Calculated properties

TiMoPd6 [Pmm2], neutral V_Pd (site 3 of 4), 32-atom cell | optB88-vdW | near-Fermi-level density of states (DOS, window half-width ≈ 0.4 eV): 0.706 states/eV per atom
NbW2Mo [F-43m] | hybrid DFT (HSE06) (remark: doubtful: it includes the strain energy of another functional's geometry) | ΔHf: -0.09 eV/atom
wolframite-type FeVO4 [P2/c], neutral V-on-Fe antisite, 24-atom cell, from the pure elements | r²SCAN+rVV10 (remark: not the ground state; doubtful: it includes the strain energy of another functional's geometry) | defect formation energy: -2.75 eV
beta-ZrSi [Cmcm], In_Zr, 1 in 12 | DFT (r2SCAN) | near-Fermi-level density of states (DOS, window half-width ≈ 0.4 eV): 0.381 states/eV per atom
Be4Zn3CdS2Te6 [Fmm2] | hybrid DFT (HSE06) | ΔHf: -0.57 eV/atom
TiW3 (110) surface [Fm-3m], 11.1 Å film | r²SCAN+SOC | near-Fermi-level density of states (DOS, window half-width ≈ 0.2 eV): 0.869 states/eV per atom
Nb3S4 [P6_3/m], Al_Nb, 1 in 12 | r²SCAN+rVV10 | near-Fermi-level density of states (DOS, window half-width ≈ 0.4 eV): 0.293 states/eV per atom
LaAu4Ag2 [I4/mmm] | SevenNet-0 (machine-learned potential) | Hill shear modulus: 18.73 GPa | Hill Young's modulus EH: 52.81 GPa | stiffness matrix element C11: 120.5 GPa | stiffness matrix element C12: 92.12 GPa | stiffness matrix element C13: 76.85 GPa | stiffness matrix element C33: 148.4 GPa
BaZnIn (010) surface [C2/m], 10.0 Å film | DFT (r2SCAN) | E_vac − EF: 3.04 eV
PdIn4 (101) surface [P4/nbm], 8.5 Å film | DFT (LDA) | near-Fermi-level density of states (DOS, window half-width ≈ 0.2 eV): 0.488 states/eV per atom
beta-FeSO4, neutral V_O (1-fold site), 48-atom cell | DFT-PBEsol | total magnetization of the cell: 32 μB | largest local magnetic moment (spin contribution): 3.454 μB
V3Ni [Pm-3n], Zr_V, 1 in 24 | r²SCAN+SOC (remark: doubtful: it includes the strain energy of another functional's geometry) | ΔE_sub: 0.81 eV
FeCo3Ge (110) surface [Cmcm], 7.6 Å film | HSE03 | calculated band gap Eg: 0.00 eV
SrOsO3 (001) surface [C2/m], 8.2 Å film | DFT (LDA) | VBM depth below vacuum: 4.05 eV
La3B2N4 [Immm] | DFT (r2SCAN) | lattice parameter a: 3.632 Å | cell length b: 6.419 Å | c: 11.00 Å
La3Pd6Zn2Al [P-3m1] | DFT-PBEsol | ΔHf: -0.67 eV/atom
PdAu (100) surface [Pmma], 7.0 Å film | MS1 | E_vac − EF: 5.33 eV
Ti11SbAl4C8 [Aem2], far pair | r²SCAN+SOC (remark: doubtful: it includes the strain energy of another functional's geometry) | pair interaction energy (negative = attractive): 0.212 eV
Ta3W3C2N4 [P3m1], Cl_N (site 3 of 4), 1 in 16 | TM (remark: doubtful: it includes the strain energy of another functional's geometry) | ΔE_sub: 6.03 eV
YCo2Ir3 [Cmmm] | DFT-PBEsol | cell volume per atom: 15.2 Å³/atom
Hg2Zn5S6Te [R3m], neutral V_Hg (site 1 of 2), 42-atom cell | DFT (r2SCAN) (remark: doubtful: the moment doesn't fit the electron count, so bands are partly filled on this k-mesh) | total magnetization of the cell: 0.666 μB | largest local magnetic moment (spin contribution): 0.086 μB
Y3Pt2PdIn2Sn [Amm2] | PET-OMat-S (machine-learned potential) | ΔHf: -1.00 eV/atom
HfW2O8 [P-3m1] | PET-OMat-S+D3(BJ) (machine-learned potential) | cell volume per atom: 17.0 Å³/atom
Bi5Sb7 [Cm], (010) surface, 13.2 Å film | DFT (r2SCAN) (remark: doubtful: the cells may differ in a second way, such as a distortion that only some of them made, so their differences needn't come from the stated change) | surface energy per unit area: 0.45 J m-2